Relaxed structures from a DFT study of these cases:
- F on N's site with added H near the interface of Si3N4 on the polar faces of GaN
- F on N's site near the interface of Si3N4 on the polar faces of GaN

They can include metastable forms and reference structures, such as a clean host or a free molecule. Learned potentials proposed many of the starting structures, and made any amorphous part.

A periodic cell (FGa75H21N145Si50, charge +2), relaxed in HSE06:
292
Lattice="11.4786 0 0 -0.4415 11.4701 0 -0.2932 -0.2245 23.9293" pbc="T T T"
H 7.237 10.331 0.018
N 10.16 1.236 0.44
N 0.028 6.629 0.537
N 9.185 4.404 0.679
N 6.994 1.971 0.826
N 3.837 2.718 0.831
N 0.759 3.567 0.828
N 6.133 4.983 0.753
N 2.157 8.859 0.827
N 10.533 9.637 0.782
N 4.303 11.096 0.773
N 1.682 0.436 0.868
N 3.048 5.776 0.909
N 8.311 7.354 0.923
N 5.264 8.083 0.917
N 7.418 10.415 1.007
Ga 8.745 2.501 1.23
Ga 0.397 1.687 1.343
Ga 1.768 7.032 1.349
Ga 10.142 7.838 1.331
Ga 9.234 10.984 1.296
Ga 6.523 0.278 1.432
Ga 3.374 0.911 1.434
Ga 5.685 3.176 1.387
Ga 2.571 4.071 1.45
Ga 10.95 4.876 1.399
Ga 7.849 5.555 1.438
Ga 4.756 6.243 1.367
Ga 0.83 10.187 1.375
Ga 7.026 8.627 1.518
Ga 3.897 9.357 1.455
N 0.351 1.743 3.331
N 8.797 2.507 3.265
N 10.964 4.834 3.329
N 10.104 7.848 3.306
N 9.218 10.939 3.291
N 6.53 0.194 3.398
N 3.473 0.949 3.399
N 5.649 3.263 3.363
N 2.564 3.998 3.403
N 7.873 5.55 3.371
N 4.812 6.306 3.394
N 1.687 7.093 3.35
N 3.901 9.369 3.414
N 0.81 10.123 3.36
N 7.008 8.616 3.463
Ga 5.23 8.084 3.797
Ga 7.016 2 3.932
Ga 3.005 5.799 3.945
Ga 1.676 0.456 3.966
Ga 10.091 1.242 3.977
Ga 3.898 2.737 4.012
Ga 0.793 3.508 3.982
Ga 9.214 4.264 3.969
Ga 6.114 5.016 3.999
Ga -0.058 6.596 4.003
Ga 8.363 7.322 3.991
Ga 2.101 8.859 4.002
Ga 10.524 9.648 3.96
Ga 7.461 10.446 3.98
Ga 4.344 11.176 4.035
N 10.092 1.23 5.946
N 7.012 1.977 5.917
N 0.797 3.508 5.943
N 9.209 4.278 5.926
N 6.125 5.026 5.95
N 3.01 5.807 5.929
N 8.348 7.332 5.943
N 10.513 9.643 5.928
N 7.453 10.425 5.943
N 1.686 0.455 5.952
N 3.903 2.754 5.97
N -0.06 6.576 5.954
F 5.234 8.105 5.963
N 2.116 8.867 5.959
N 4.347 11.168 5.986
Ga 6.564 0.218 6.612
Ga 3.426 0.998 6.623
Ga 0.374 1.733 6.622
Ga 8.764 2.495 6.585
Ga 5.684 3.204 6.593
Ga 2.544 3.998 6.599
Ga 10.973 4.782 6.593
Ga 7.894 5.54 6.578
Ga 1.702 7.077 6.607
Ga 10.138 7.867 6.606
Ga 7.252 8.696 6.649
Ga 0.769 10.166 6.622
Ga 9.237 10.94 6.614
Ga 4.717 6.038 6.676
Ga 3.702 9.552 6.694
N 8.757 2.494 8.533
N 5.666 3.236 8.536
N 10.991 4.788 8.538
N 7.878 5.562 8.502
N 4.787 6.284 8.54
N 1.716 7.086 8.536
N 10.105 7.901 8.546
N 6.994 8.624 8.511
N 3.891 9.354 8.548
N 6.547 0.192 8.56
N 3.447 0.961 8.569
N 0.387 1.724 8.588
N 2.577 4.018 8.55
N 0.814 10.141 8.583
N 9.21 10.905 8.566
Ga 9.21 4.292 9.14
Ga 8.346 7.334 9.147
Ga 5.232 8.078 9.146
Ga 10.086 1.228 9.205
Ga 6.997 1.982 9.202
Ga 3.896 2.749 9.229
Ga 6.145 4.999 9.188
Ga 2.99 5.792 9.229
Ga -0.06 6.592 9.152
Ga 7.446 10.415 9.22
Ga 4.325 11.159 9.208
Ga 1.702 0.439 9.289
Ga 0.829 3.509 9.251
Ga 2.111 8.85 9.252
Ga 10.542 9.679 9.304
N 8.341 7.373 11.041
N 10.059 1.238 11.135
N 9.198 4.338 11.054
N 6.141 4.977 11.116
N -0.061 6.63 11.061
N 5.244 8.041 11.063
N 4.281 11.084 11.121
N 6.991 1.96 11.156
N 3.896 2.751 11.171
N 0.829 3.525 11.235
N 3.006 5.799 11.152
N 2.147 8.827 11.184
N 7.427 10.391 11.166
N 1.712 0.417 11.251
N 10.55 9.739 11.319
Ga 6.475 0.16 11.737
Ga 8.775 2.562 11.709
Ga 10.961 4.862 11.669
Ga 7.873 5.616 11.736
Ga 4.797 6.244 11.723
Ga 10.092 7.893 11.748
Ga 6.996 8.581 11.719
Ga 5.663 3.207 11.797
Ga 1.67 7.046 11.835
Ga 3.931 9.274 11.77
Ga 3.478 0.956 11.874
Ga 0.352 1.706 11.851
Ga 2.604 4.044 11.94
Ga 9.127 11.002 11.894
Ga 0.929 10.101 12.028
H 3.69 1.093 13.446
H 0.219 1.504 13.39
N 6.112 0.018 13.563
N 8.949 2.947 13.552
N 10.8 5.191 13.592
N 8.088 5.765 13.638
N 5.02 6.088 13.606
N 9.994 7.807 13.634
N 6.982 8.265 13.595
N 1.397 7.127 13.744
N 4.06 8.671 13.74
N 2.954 4.274 13.804
N 9.035 -0.01 13.937
N 5.582 3.122 13.877
H -0.014 4.527 14.021
N 1.566 9.809 13.956
H 6.552 3.379 14.094
Si 9.159 4.566 14.09
H 4.267 9.6 14.135
Si 8.401 7.407 14.161
Si 5.497 7.596 14.205
Si -0.22 6.828 14.275
Si 4.555 4.638 14.371
H 0.466 2.646 14.476
Si 2.381 8.332 14.489
H 9.331 10.969 14.495
Si 5.63 1.338 14.614
Si 6.969 11.176 14.631
Si 8.853 1.715 14.722
N 0.561 3.399 15.158
N 7.279 1.369 15.299
Si 2.182 3.908 15.28
Si 0.903 10.595 15.255
N 1.533 0.801 15.509
N 10.68 10.645 15.674
N 3.378 2.74 15.848
N 9.212 4.315 15.752
N 4.67 0.467 15.909
N 10.117 1.833 15.908
N 5.695 7.643 15.909
N 8.468 7.849 15.86
N 6.593 10.167 15.929
N -0.39 6.779 16.017
N 4.707 4.829 16.096
Si 10.625 3.457 16.18
N 2.81 8.039 16.17
Si -0.086 0.8 16.285
Si 3.03 1.179 16.283
H 9.043 5.096 16.37
N 1.953 5.253 16.405
Si 7.04 8.582 16.445
Si 9.806 7.576 16.902
Si 4.38 7.926 16.906
N 1.291 10.02 16.89
Si 5.278 10.861 16.924
Si 4.539 3.338 16.992
H 6.424 2.052 17.079
Si 3.446 5.392 17.209
Si 0.496 5.746 17.16
Si -0.36 10.19 17.295
N 4.248 9.575 17.524
N 11.075 4.211 17.619
Si 2.515 9.163 17.599
N 5.692 2.351 17.727
H 6.81 6.047 17.849
N 2.594 1.355 17.926
N 10.305 8.908 17.936
N -0.137 0.306 18.002
N 9.402 6.426 18.093
N 4.065 6.697 18.105
N 6.849 0.114 18.176
N 3.503 4.002 18.209
N 7.085 8.763 18.156
H 2.044 0.615 18.334
N 0.605 6.745 18.59
H 8.75 2.14 18.668
Si 7.932 5.988 18.801
Si 2.677 2.726 18.939
Si 7.372 10.356 18.879
N 9.656 2.205 19.119
Si 10.068 3.887 19.055
Si 5.909 1.27 19.155
N 8.361 4.423 19.343
N 2.115 8.845 19.333
Si 10.369 0.679 19.413
Si 10.57 6.511 19.377
N 8.982 10.668 19.497
Si 10.113 9.294 19.635
Si 6.504 8.119 19.717
Si 4.278 6.275 19.824
Si 1.607 7.264 19.933
N 4.985 -0.074 19.959
N 1.306 3.029 19.969
N 3.817 2.289 20.124
N 10.935 4.977 20.082
N 5.432 4.901 20.187
N 2.567 5.859 20.272
N 7.5 6.856 20.253
N 9.898 7.773 20.32
N 4.898 7.922 20.272
N 6.644 9.747 20.318
N 6.401 2.473 20.369
Si 7.113 4.04 20.432
N 2.144 0.315 20.504
Si 1.133 4.658 20.607
N -0.022 9.886 20.587
Si 1.721 10.06 20.572
Si 3.776 0.727 20.795
Si 4.899 3.359 20.753
Si 4.787 9.731 20.798
Si 1.136 1.598 21.046
N 10.995 0.933 21.135
H -0.38 10.697 21.103
Si 8.691 7.372 21.465
H 0.153 8.223 21.497
N 0.699 7.364 21.551
N 3.144 9.881 21.671
Si 7.268 10.084 21.911
N 8.374 0.273 22.147
N 7.366 4.298 22.173
N 0.78 4.829 22.322
N 8.199 8.733 22.338
H 7.562 0.834 22.418
N 4.519 3.631 22.414
N 9.545 6.025 22.365
N 5.537 10.139 22.408
N 4.075 0.936 22.475
Si 9.81 1.255 22.482
N 1.675 2.296 22.538
N 10.121 3.03 22.523
H 5.489 6.124 22.568
Si -0.168 6.232 22.624
Si 8.973 4.394 22.825
Si 5.79 4.72 22.917
Si 4.056 10.826 22.939
Si 3.425 2.405 23.03
Si 0.379 3.35 23.029
H 1.913 8.635 23.735
H 10.167 9.393 23.692
H 7.976 7.289 23.84
H 5.013 7.919 23.826

A periodic cell (FGa75H21N145Si50, charge +1, net moment 1 μB), relaxed in HSE06:
292
Lattice="11.4786 0 0 -0.4415 11.4701 0 -0.2932 -0.2245 23.9293" pbc="T T T"
H 7.238 10.331 0.014
N 10.16 1.235 0.441
N 0.029 6.629 0.539
N 9.185 4.404 0.68
N 6.995 1.968 0.82
N 3.839 2.717 0.831
N 0.76 3.567 0.83
N 6.135 4.98 0.753
N 2.154 8.857 0.824
N 10.533 9.638 0.783
N 4.304 11.097 0.768
N 1.683 0.435 0.859
N 3.046 5.774 0.887
N 8.311 7.354 0.921
N 5.263 8.08 0.905
N 7.418 10.412 1.003
Ga 8.743 2.501 1.242
Ga 10.14 7.84 1.342
Ga 9.233 10.98 1.308
Ga 6.527 0.275 1.442
Ga 3.373 0.908 1.44
Ga 0.399 1.684 1.351
Ga 5.689 3.173 1.396
Ga 10.95 4.875 1.407
Ga 7.849 5.559 1.447
Ga 4.752 6.243 1.376
Ga 1.773 7.03 1.36
Ga 0.831 10.187 1.382
Ga 2.575 4.075 1.455
Ga 7.02 8.623 1.524
Ga 3.898 9.353 1.454
N 0.351 1.742 3.332
N 8.797 2.506 3.268
N 10.965 4.834 3.333
N 10.106 7.849 3.308
N 9.217 10.939 3.292
N 6.531 0.192 3.4
N 3.473 0.948 3.399
N 5.651 3.259 3.365
N 2.564 3.995 3.402
N 7.874 5.551 3.374
N 4.811 6.298 3.373
N 1.691 7.091 3.355
N 3.897 9.372 3.393
N 0.809 10.125 3.36
N 7.007 8.614 3.455
Ga 5.225 8.081 3.839
Ga 7.015 1.996 3.946
Ga 1.677 0.455 3.976
Ga 10.09 1.238 3.988
Ga 3.898 2.734 4.018
Ga 0.793 3.507 3.99
Ga 9.212 4.266 3.978
Ga 6.111 5.02 4.002
Ga 3.009 5.794 3.966
Ga -0.056 6.599 4.013
Ga 8.362 7.327 4.015
Ga 2.104 8.863 4.014
Ga 10.524 9.649 3.971
Ga 7.461 10.439 4.006
Ga 4.344 11.167 4.036
F 4.65 7.93 5.785
N 7.009 1.975 5.924
N 0.79 3.502 5.947
N 9.207 4.276 5.932
N 2.987 5.763 5.943
N 10.513 9.651 5.933
N 1.685 0.46 5.957
N 10.095 1.232 5.952
N 3.902 2.747 5.974
N 6.122 5.024 5.95
N -0.057 6.576 5.96
N 8.385 7.335 5.953
N 2.078 8.886 5.97
N 7.48 10.439 5.954
N 4.344 11.164 5.986
Ga 6.572 0.199 6.607
Ga 3.433 0.988 6.623
Ga 0.372 1.732 6.626
Ga 8.764 2.493 6.586
Ga 5.683 3.211 6.592
Ga 2.539 3.988 6.604
Ga 10.972 4.786 6.592
Ga 7.893 5.562 6.573
Ga 1.705 7.077 6.6
Ga 10.131 7.877 6.609
Ga 7.094 8.648 6.605
Ga 0.765 10.169 6.626
Ga 9.229 10.931 6.62
Ga 4.716 6.076 6.659
Ga 3.722 9.516 6.676
N 8.761 2.496 8.538
N 5.67 3.238 8.54
N 10.996 4.789 8.542
N 7.884 5.567 8.504
N 4.79 6.286 8.543
N 1.723 7.086 8.537
N 7.028 8.636 8.548
N 6.553 0.193 8.563
N 3.452 0.962 8.574
N 0.393 1.728 8.596
N 2.579 4.015 8.559
N 10.122 7.905 8.555
N 3.894 9.354 8.551
N 0.819 10.148 8.593
N 9.223 10.914 8.577
Ga 9.211 4.297 9.135
Ga -0.051 6.596 9.149
Ga 8.355 7.348 9.141
Ga 5.258 8.085 9.13
Ga 10.092 1.231 9.205
Ga 6.999 1.98 9.196
Ga 3.901 2.749 9.225
Ga 6.147 5.008 9.177
Ga 3.001 5.794 9.221
Ga 2.121 8.852 9.244
Ga 7.458 10.411 9.214
Ga 4.332 11.153 9.198
Ga 1.708 0.442 9.289
Ga 0.833 3.511 9.251
Ga 10.548 9.681 9.302
N 8.353 7.371 11.047
N 10.067 1.242 11.14
N 9.204 4.338 11.055
N 6.147 4.98 11.114
N -0.053 6.631 11.064
N 5.251 8.042 11.062
N 4.286 11.086 11.12
N 6.996 1.962 11.158
N 3.901 2.753 11.173
N 0.834 3.527 11.24
N 3.011 5.8 11.152
N 2.151 8.829 11.185
N 7.435 10.397 11.174
N 1.72 0.423 11.259
N 10.558 9.741 11.326
Ga 6.482 0.159 11.732
Ga 8.779 2.563 11.706
Ga 10.965 4.864 11.664
Ga 7.879 5.619 11.73
Ga 4.804 6.249 11.714
Ga 10.099 7.894 11.745
Ga 7.004 8.583 11.708
Ga 5.669 3.212 11.788
Ga 1.677 7.048 11.831
Ga 3.938 9.273 11.757
Ga 3.489 0.958 11.871
Ga 0.358 1.709 11.852
Ga 2.61 4.047 11.934
Ga 9.134 11.003 11.887
Ga 0.934 10.103 12.021
H 3.719 1.101 13.447
H 0.224 1.511 13.394
N 6.114 0.018 13.561
N 8.953 2.948 13.554
N 10.803 5.193 13.593
N 8.09 5.767 13.639
N 5.022 6.09 13.604
N 9.999 7.809 13.636
N 6.986 8.267 13.593
N 1.401 7.128 13.745
N 4.064 8.671 13.74
N 2.956 4.275 13.804
N 9.036 -0.004 13.944
N 5.584 3.125 13.877
H -0.01 4.53 14.018
N 1.572 9.811 13.96
H 6.553 3.381 14.095
Si 9.162 4.568 14.088
H 4.271 9.603 14.128
Si 8.404 7.409 14.156
Si 5.5 7.598 14.199
Si -0.216 6.83 14.273
Si 4.558 4.64 14.367
H 0.465 2.65 14.471
Si 2.387 8.334 14.486
H 9.331 10.973 14.498
Si 5.625 1.339 14.604
Si 6.969 11.18 14.63
Si 8.852 1.716 14.722
N 0.564 3.397 15.16
N 7.275 1.373 15.297
Si 2.184 3.909 15.277
Si 0.906 10.595 15.257
N 1.534 0.801 15.511
N 10.683 10.645 15.677
N 3.378 2.741 15.849
N 9.215 4.317 15.751
N 4.669 0.467 15.909
N 10.117 1.834 15.911
N 5.698 7.644 15.907
N 8.471 7.852 15.859
N 6.595 10.17 15.929
N -0.387 6.781 16.018
N 4.708 4.83 16.094
Si 10.627 3.457 16.178
N 2.812 8.04 16.171
Si -0.085 0.801 16.285
Si 3.032 1.179 16.282
H 9.05 5.101 16.367
N 1.954 5.253 16.405
Si 7.042 8.584 16.441
Si 9.809 7.578 16.9
Si 4.383 7.927 16.903
N 1.295 10.022 16.894
Si 5.279 10.863 16.922
Si 4.539 3.34 16.989
H 6.422 2.052 17.072
Si 3.448 5.393 17.207
Si 0.498 5.747 17.158
Si -0.357 10.192 17.298
N 4.251 9.575 17.524
N 11.077 4.211 17.618
Si 2.518 9.162 17.599
N 5.693 2.352 17.723
H 6.814 6.048 17.845
N 2.595 1.357 17.926
N 10.308 8.909 17.937
N -0.135 0.308 18.004
N 9.405 6.428 18.092
N 4.067 6.698 18.103
N 6.851 0.116 18.175
N 3.504 4.003 18.207
N 7.088 8.765 18.153
H 2.045 0.617 18.335
N 0.608 6.745 18.59
H 8.75 2.141 18.672
Si 7.934 5.989 18.798
Si 2.679 2.728 18.939
Si 7.374 10.357 18.877
N 9.658 2.206 19.12
Si 10.069 3.888 19.053
Si 5.909 1.273 19.152
N 8.362 4.424 19.34
N 2.116 8.845 19.333
Si 10.371 0.681 19.416
Si 10.572 6.511 19.376
N 8.983 10.669 19.497
Si 10.114 9.295 19.636
Si 6.507 8.121 19.716
Si 4.28 6.276 19.823
Si 1.609 7.264 19.936
N 4.986 -0.071 19.954
N 1.308 3.03 19.968
N 3.821 2.29 20.119
N 10.936 4.977 20.08
N 5.433 4.902 20.181
N 7.502 6.856 20.249
N 2.569 5.86 20.272
N 9.901 7.772 20.319
N 4.901 7.923 20.27
N 6.645 9.749 20.315
N 6.403 2.476 20.365
Si 7.116 4.042 20.433
N 2.145 0.317 20.502
Si 1.133 4.658 20.61
N -0.02 9.887 20.586
Si 1.724 10.062 20.571
Si 3.778 0.729 20.794
Si 4.902 3.36 20.753
Si 4.789 9.735 20.796
Si 1.137 1.599 21.048
N 10.997 0.933 21.136
H -0.378 10.699 21.102
Si 8.695 7.371 21.465
H 0.154 8.221 21.498
N 0.7 7.362 21.551
N 3.147 9.885 21.666
Si 7.269 10.086 21.91
N 8.376 0.274 22.148
N 7.368 4.298 22.172
N 0.778 4.828 22.322
N 8.202 8.735 22.328
N 4.521 3.631 22.412
N 9.547 6.024 22.362
N 5.538 10.143 22.401
H 7.568 0.824 22.453
N 4.078 0.938 22.471
Si 9.812 1.255 22.492
N 1.678 2.299 22.537
N 10.124 3.03 22.522
H 5.493 6.119 22.566
Si -0.166 6.232 22.634
Si 8.974 4.394 22.83
Si 5.793 4.717 22.925
Si 4.059 10.83 22.942
Si 3.428 2.405 23.035
Si 0.38 3.35 23.034
H 1.905 8.629 23.732
H 10.167 9.395 23.693
H 7.977 7.283 23.839
H 5.013 7.911 23.815

A periodic cell (FGa75H21N145Si50), relaxed in HSE06:
292
Lattice="11.4786 0 0 -0.4415 11.4701 0 -0.2932 -0.2245 23.9293" pbc="T T T"
H 7.249 10.201 0.041
N 10.148 1.239 0.44
N 0.018 6.637 0.535
N 9.175 4.419 0.684
N 4.296 11.115 0.743
N 1.673 0.445 0.834
N 6.987 1.975 0.809
N 3.832 2.729 0.824
N 0.758 3.578 0.828
N 6.119 5 0.773
N 2.131 8.862 0.782
N 10.515 9.643 0.775
N 3.065 5.793 0.908
N 5.252 8.092 0.905
N 8.276 7.379 0.958
N 7.4 10.382 1.022
Ga 8.731 2.51 1.246
Ga 0.393 1.69 1.348
Ga 10.117 7.85 1.349
Ga 9.21 10.974 1.315
Ga 6.524 0.271 1.423
Ga 3.363 0.915 1.431
Ga 5.683 3.183 1.403
Ga 10.945 4.884 1.41
Ga 1.772 7.042 1.356
Ga 3.881 9.359 1.423
Ga 0.82 10.194 1.362
Ga 2.58 4.095 1.463
Ga 7.836 5.573 1.466
Ga 4.752 6.294 1.467
Ga 6.953 8.612 1.644
N 0.343 1.754 3.325
N 8.791 2.514 3.265
N 10.959 4.839 3.332
N 1.681 7.1 3.341
N 10.092 7.852 3.312
N 3.823 9.443 3.308
N 0.776 10.144 3.335
N 9.198 10.944 3.298
N 6.527 0.201 3.382
N 3.454 0.982 3.379
N 5.646 3.275 3.363
N 2.563 4.019 3.408
N 7.867 5.558 3.392
N 4.815 6.383 3.455
N 6.937 8.61 3.552
Ga 7.007 1.998 3.939
Ga 1.671 0.461 3.962
Ga 10.084 1.243 3.979
Ga 3.893 2.749 4.021
Ga 0.796 3.517 3.985
Ga 9.206 4.273 3.981
Ga 6.09 5.046 4.027
Ga 3.025 5.826 3.97
Ga -0.055 6.606 4.007
Ga 8.337 7.343 4.029
Ga 2.086 8.887 3.983
Ga 10.513 9.655 3.97
Ga 7.436 10.429 4.005
Ga 4.321 11.188 4.014
Ga 5.075 8.219 4.213
N 1.687 0.459 5.941
N 10.107 1.226 5.946
N 7.039 1.931 5.916
N 0.808 3.499 5.944
N 9.23 4.261 5.935
N 3.035 5.777 5.949
N 2.085 8.879 5.933
N 10.534 9.648 5.935
N 3.903 2.736 5.976
N 6.157 4.903 5.965
N -0.008 6.554 5.954
N 8.476 7.308 5.965
N 7.486 10.409 5.965
N 4.339 11.198 5.96
F 5.921 7.44 6.41
Ga 3.958 9.306 6.372
Ga 6.556 0.172 6.589
Ga 3.443 0.952 6.606
Ga 0.388 1.725 6.613
Ga 8.773 2.481 6.582
Ga 5.7 3.141 6.586
Ga 2.558 3.984 6.599
Ga 10.992 4.779 6.589
Ga 7.902 5.534 6.57
Ga 1.752 7.091 6.583
Ga 10.208 7.858 6.601
Ga 0.82 10.157 6.606
Ga 9.257 10.934 6.613
Ga 4.759 5.968 6.7
Ga 7.337 8.665 6.678
N 3.947 9.304 8.417
N 8.775 2.48 8.538
N 5.686 3.199 8.543
N 11.011 4.777 8.543
N 7.897 5.549 8.509
N 1.746 7.065 8.526
N 6.574 0.168 8.551
N 3.466 0.938 8.563
N 0.406 1.713 8.588
N 2.59 3.992 8.558
N 4.795 6.217 8.589
N 10.149 7.889 8.554
N 7.069 8.627 8.563
N 0.846 10.133 8.578
N 9.245 10.9 8.574
Ga 9.227 4.282 9.129
Ga -0.021 6.584 9.142
Ga 8.386 7.322 9.148
Ga 5.266 8.052 9.085
Ga 4.34 11.085 9.118
Ga 10.109 1.218 9.197
Ga 7.012 1.948 9.19
Ga 3.915 2.718 9.212
Ga 0.846 3.495 9.242
Ga 6.164 4.967 9.185
Ga 3.011 5.768 9.224
Ga 2.189 8.844 9.163
Ga 7.478 10.403 9.217
Ga 1.728 0.424 9.268
Ga 10.581 9.666 9.285
N 5.271 8.021 11.037
N 10.083 1.229 11.137
N 9.219 4.323 11.054
N 6.166 4.955 11.124
N -0.039 6.618 11.06
N 8.372 7.354 11.051
N 2.173 8.816 11.141
N 4.302 11.058 11.072
N 1.735 0.411 11.246
N 7.011 1.94 11.156
N 3.913 2.737 11.167
N 0.845 3.513 11.236
N 3.019 5.783 11.157
N 7.453 10.382 11.174
N 10.577 9.728 11.316
Ga 6.486 0.137 11.71
Ga 8.792 2.548 11.7
Ga 10.98 4.852 11.657
Ga 7.894 5.601 11.728
Ga 4.819 6.233 11.696
Ga 10.117 7.884 11.737
Ga 7.016 8.566 11.693
Ga 3.955 9.252 11.718
Ga 3.512 0.932 11.834
Ga 0.375 1.695 11.844
Ga 5.681 3.19 11.781
Ga 1.694 7.045 11.812
Ga 2.62 4.031 11.926
Ga 9.152 10.989 11.874
Ga 0.958 10.088 11.986
H 3.756 1.08 13.419
H 0.239 1.505 13.387
N 6.116 0.004 13.546
N 8.962 2.942 13.55
N 10.812 5.189 13.59
N 8.1 5.761 13.639
N 5.03 6.083 13.594
N 10.006 7.806 13.631
N 6.992 8.261 13.584
N 1.408 7.13 13.733
N 4.072 8.662 13.721
N 2.956 4.27 13.799
N 9.041 -0.009 13.939
N 5.584 3.117 13.872
N 1.582 9.811 13.947
H -0.001 4.527 14.015
H 6.553 3.372 14.093
Si 9.172 4.561 14.083
Si 8.41 7.404 14.148
H 4.282 9.599 14.095
Si 5.506 7.592 14.186
Si -0.208 6.829 14.265
Si 4.559 4.637 14.356
H 0.467 2.647 14.469
Si 2.396 8.335 14.47
H 9.335 10.967 14.494
Si 5.62 1.329 14.583
Si 6.972 11.175 14.616
Si 8.854 1.709 14.713
N 0.567 3.391 15.162
Si 0.912 10.592 15.243
N 7.274 1.367 15.28
Si 2.186 3.909 15.272
N 1.539 0.799 15.503
N 9.218 4.314 15.748
N 10.689 10.644 15.669
N 3.378 2.742 15.845
N 4.67 0.467 15.9
N 10.117 1.831 15.907
N 5.702 7.644 15.897
N 8.474 7.853 15.852
N 6.598 10.172 15.921
N -0.385 6.782 16.012
N 4.707 4.833 16.085
Si 10.627 3.454 16.177
N 2.818 8.041 16.158
Si -0.081 0.8 16.276
Si 3.034 1.18 16.277
H 9.055 5.102 16.359
N 1.952 5.256 16.399
Si 7.044 8.585 16.433
Si 9.811 7.58 16.895
Si 4.387 7.929 16.892
N 1.299 10.021 16.883
Si 5.283 10.867 16.913
Si 4.538 3.344 16.981
H 6.418 2.054 17.058
Si 3.448 5.399 17.197
Si 0.496 5.75 17.155
Si -0.351 10.194 17.29
N 4.255 9.577 17.515
N 11.076 4.215 17.615
Si 2.522 9.162 17.59
N 5.694 2.359 17.712
H 6.816 6.053 17.842
N 2.592 1.364 17.919
N 10.309 8.914 17.93
N -0.132 0.311 17.996
N 9.404 6.433 18.089
N 4.067 6.704 18.094
N 7.089 8.771 18.146
N 6.851 0.125 18.166
N 3.503 4.011 18.197
H 2.045 0.626 18.332
N 0.605 6.75 18.585
H 8.744 2.148 18.675
Si 7.934 5.996 18.799
Si 2.676 2.738 18.932
Si 7.373 10.366 18.869
Si 5.908 1.286 19.145
N 9.659 2.213 19.108
Si 10.067 3.896 19.051
N 8.361 4.433 19.345
N 2.113 8.851 19.322
Si 10.373 0.688 19.411
Si 10.57 6.52 19.376
N 8.983 10.678 19.487
Si 10.111 9.302 19.629
Si 6.505 8.132 19.712
Si 4.28 6.285 19.817
N 4.981 -0.057 19.938
Si 1.605 7.272 19.931
N 1.306 3.041 19.96
N 3.822 2.304 20.108
N 10.934 4.985 20.076
N 5.429 4.913 20.171
N 7.499 6.866 20.246
N 2.568 5.87 20.266
N 9.893 7.783 20.315
N 4.897 7.934 20.259
N 6.644 9.761 20.307
N 6.401 2.489 20.36
Si 7.111 4.057 20.44
N 2.14 0.331 20.489
Si 1.13 4.667 20.61
N -0.022 9.897 20.575
Si 1.722 10.075 20.559
Si 3.774 0.742 20.782
Si 4.899 3.374 20.753
Si 4.785 9.75 20.786
Si 1.132 1.611 21.045
N 10.992 0.944 21.131
H -0.38 10.706 21.094
N 0.694 7.369 21.542
Si 8.688 7.382 21.469
H 0.151 8.23 21.491
N 3.143 9.903 21.648
Si 7.258 10.104 21.909
N 8.369 0.288 22.144
N 7.355 4.314 22.178
N 0.773 4.839 22.319
N 8.192 8.751 22.32
N 4.514 3.647 22.408
N 9.539 6.035 22.358
N 5.53 10.162 22.384
H 7.567 0.831 22.481
N 4.073 0.957 22.453
Si 9.805 1.265 22.5
N 1.673 2.314 22.528
N 10.116 3.041 22.523
H 5.484 6.132 22.564
Si -0.174 6.242 22.638
Si 8.962 4.406 22.839
Si 5.776 4.736 22.948
Si 4.054 10.849 22.932
Si 3.424 2.419 23.033
Si 0.376 3.361 23.036
H 1.865 8.618 23.691
H 10.133 9.396 23.687
H 5.044 7.888 23.819
H 7.908 7.336 23.882
